DFT results

Formula & Space group & Theory & Remark & Atomic volume [Å³/atom] \\
\hline
Sc$_{2}$Ti$_{3}$Mn$_{3}$P$_{4}$ & Pmm2 & DFT (r2SCAN) & doubtful & 15.0 \\
CrTi$_{2}$NbN$_{4}$ & P2/m & DFT (r2SCAN) & - & 9.7 \\
SnHgS$_{2}$ & P$\bar{3}$m1 & DFT (r2SCAN) & - & 26.7 \\
ordered Mg$_{0.5}$Zn$_{0.5}$La & Fm$\bar{3}$m & DFT (r2SCAN) & - & 28.7 \\
Pt2SnBi & P-6m2 & r2SCAN+SOC & - & 21.6 \\
ordered ZnGa$_{1.5}$Al$_{1.5}$ & Immm & DFT (PBEsol) & - & 16.1 \\
Hf4FeNiAs2 & Pm & r2SCAN+rVV10 & - & 17.0 \\
ordered AgTa$_{0.75}$Nb$_{0.25}$O$_{3}$ & Im$\bar{3}$m & DFT (PBEsol) & - & 12.3 \\
SnC$_{3}$Si$_{12}$ & Fmm2 & DFT (PBEsol) & - & 16.4 \\
Sc$_{2}$AsTe & R$\bar{3}$m & PET-OMat-S (machine-learned potential) & - & 23.1 \\
SrAg$_{4}$ & I4/mmm & DFT (r2SCAN) & - & 23.2 \\
ordered CdSn$_{0.5}$Si$_{0.5}$As$_{2}$ & I$\bar{4}$ & DFT (PBEsol) & - & 25.7 \\
RhPt & R$\bar{3}$m & PET-MAD-S 1.6 (machine-learned potential) & - & 14.6 \\
Li$_{2}$TiN$_{2}$ & P$\bar{3}$m1 & DFT (r2SCAN) & - & 8.7 \\
ordered Mg$_{0.5}$Hg$_{0.5}$Te$_{0.25}$Se$_{0.75}$ & Pm & DFT (r2SCAN) & - & 29.5 \\
SrCa5Se6 & C2/m & DFT (PBEsol) & - & 26.0 \\